[PW91] NiRe3, (0001) slab, approximately 9 Å thick, with Pd on the outermost Ni sites: work function φ = 5.08 eV